Calculated properties

We ran transition-state theory on ωB97M-V//r2SCAN+rVV10 on BCl3 adsorbed on non-crystalline Si3N4 with 4.3 surface NH2 and 4.3 surface NH per square nanometer (1.16 nm² cell) (remark: not checked against measurements; includes a surface proton's move; one patch of a glass that a learned potential made; the slab has a lower form) and found that its Arrhenius activation energy of molecular desorption (250 °C) is 1.74 eV, its log10 of the rate constant of molecular desorption in s⁻¹ (150 °C) is -3.3, its log10 of the rate constant of molecular desorption in s⁻¹ (250 °C) is 0.7, its log10 of the rate constant of molecular desorption in s⁻¹ (350 °C) is 3.4 and its log10 of the rate constant of molecular desorption in s⁻¹ (450 °C) is 5.3. We ran RPBE//rev-vdW-DF2 on MoO2Br_ads → MoO2_ads + Br_ads on silicon-terminated Mo3Si(110) (remark: this method puts whole depositions too far uphill) and found that its reaction energy (each species adsorbed separately) is -0.31 eV. When gaseous GaMe3(PMe3) (name: trimethyl(trimethylphosphine)gallium) is calculated with ωB97M-V without VV10//ωB97X-D3(BJ) (remark: not checked against measurements), the mean static electronic polarizability is 20.1 Å³. We ran HSE06 on a zirconium–vacancy defect pair (Zr(Si)–V(O)) in low quartz (silicon(IV) oxide) (charge -1, spin 1/2, about C1 symmetry, nucleus: Zr with 3 O at 1.98 to 2.01 Å, part of the defect and with the most spin) and found that its net spin on the atom (in its Voronoi cell) is 0.640 electrons, its net s spin on the atom (in its PAW sphere) is 0.045 electrons, its net p spin on the atom (in its PAW sphere) is 0.005 electrons, its net d spin on the atom (in its PAW sphere) is 0.390 electrons and its net f spin on the atom (in its PAW sphere) is 0.001 electrons. When the reaction Ti-O + NH3 → Ti-NH2 + H-O of one molecule with one Ti-O bond in TiO2 (amorphous) (at one 1.79 Å bond picked for a low product, with the attacked Ti bonded to 5 O, and the leaving O to 2 Ti at an angle of 138° to the bond, at the transition state) is calculated with r2SCAN+rVV10 (remark: a learned potential made the glass; other bonds change too; the attacked bond doesn't fully break), the Bader charge of the attacked Ti is 2.26 e, the Bader charge of the leaving O is -1.18 e, the Bader charge of the molecule's N is -1.33 e and the Bader charge of the transferred H is 0.57 e. We ran RPBE//r2SCAN+rVV10 on the etch reaction 1/2 In2O3(s) + 3 HCl(g) + PEt3(g) → InCl3(PEt3)(g) + 1.5 H2O(g) of bulk In2O3 [Ia-3] (remark: only r2SCAN+rVV10 has a lab check's verdict; the last uptake includes an O atom's return to its site) and found that its overall reaction energy per atom removed is -2.37 eV. When a C atom (in C2H5Zn; bonded to 2 H, C and Zn) of reacted ZnEt2 (split into C2H5Zn (on Cu) and C2H5 (on Cu)) on clean Cu(111) (coverage 0.67 per nm²) is calculated with PBEsol ΔSCF on r2SCAN+rVV10 geometries (remark: not checked against measurements; other products may be lower), the core-level C 1s binding-energy shift (relative to C bonded to 2 H, C and Zn in gaseous ZnEt2, after adding the adsorbate-free surface's work function) is -1.37 eV. We ran r2SCAN+rVV10 on monoclinic (P21/c) HfO2 with Ca on 6.25% of the cation sites and compensating vacancies on 3.12% of the O sites (stress-free, one quasi-random Hf30Ca2O62 cell) (remark: not checked against measurements) and found that its shortest edge of the pseudocubic cell is 5.123 Å, its middle edge of the pseudocubic cell is 5.173 Å and its longest edge of the pseudocubic cell is 5.298 Å.